DFT results

- Zr2NiGe (P21/m): DFT (r2SCAN) ⟨dNN⟩ (Ni site, 9-fold coordination) 2.711 Å